Calculated properties

According to r2SCAN+rVV10, the reaction SiH3* + H* → SiH4(g) (recombinative desorption) at two neighbouring top atoms (In-SiH3 and In-H) on InN(0001) with H background coverage around the reaction site (fractional H surface coverage 0.75, slab supercell with 1.30 nm² surface area per side) (remark: this method missed its lab check on barriers) has a max(E_j − E_i) over all states i and later states j of the reaction path, including the desorbed state of 1.15 eV.
At the rev-vdW-DF2//r2SCAN+rVV10 level, the reaction O-Al(OMe)2* + H2O → O-Al(OH)(OMe)* + MeOH (co-reactant's ligand exchange; following O-H* + Al(OMe)3 → O-Al(OMe)2* + MeOH; the grafted Al is bonded to one O and one OH of the surface) on α-cristobalite SiO2(101) with a single-silanol density of 4.9 nm⁻² (1.63 nm² surface cell) (remark: r2SCAN+rVV10 missed its lab check on barriers; the path ends above the lowest product, and the step's own rise may be far lower) shows an overall barrier E_b (biggest climb from any state to a downstream state, up to and including desorption) of 2.04 eV.